First-principles data

crystal; symmetry; case; theory; remark; anisotropic ¹⁸⁷Re hyperfine constant b (A∥ = a + 2b) [MHz]
tetragonal SrTiO₃; I4/mcm, No. 140; Re on the Ti site (ReTi), charge 0, spin 3/2, about C4h symmetry, nucleus: Re with 6 O at 1.99 Å, part of the defect and with the most spin; HSE06 hybrid DFT; "transition-metal guests' couplings missed their lab check; some of the distortion may be the host's own; the orbital term is left out, and may be large"; -0.16